First-principles data

compound  case  method  remark  result
reaction CuI* + Zn* → ZnI* + Cu* on Cu(111)  -  RPBE//rev-vdW-DF2  this method puts whole depositions too far uphill  reaction energy E_rxn, non-interacting separate adsorbates -0.23 eV
the reaction SiFN(CH3)2* → N(CH3)2* + SiF* on Si-terminated IrSi(011) (axes b < a < c)  -  optB88-vdW//rev-vdW-DF2  the same calculation in rev-vdW-DF2 missed its lab check  E_a from the adsorbed reactant 0.84 eV
polar orthorhombic (Pca21) HfO2 with Nb on 3.12% of the cation sites and N on 1.56% of the anion sites  unstressed, one Hf31NbO63N SQS, uniform polarization inversion, SA-type oxygen displacement across the cation planes, Pbcm structure on the path  r2SCAN+rVV10  this method missed its lab check; real films switch at far lower fields  intrinsic coercive field from the maximum slope of the switching path, forward 19.4 MV/cm; intrinsic coercive field from the maximum slope of the switching path, backward 18.9 MV/cm
CH3N(CH3)CHCH(CH3)O adsorbate on NiSi2(111), Si-terminated  -  RPBE//rev-vdW-DF2  the same calculation in rev-vdW-DF2 missed its lab check  formation energy (gas-phase reference states: CH4, H2O, NH3, H2) 5.77 eV